{"formula": "VGeSi", "sg": "P4/nmm", "xc": "WC", "theoretical band gap [eV]": 0.00}
{"formula": "zinc-blende GaAs", "sg": "F-43m", "xc": "r2SCANh", "theoretical band gap [eV]": 1.47, "experiment": "band gap = 1.4 eV (300 K)"}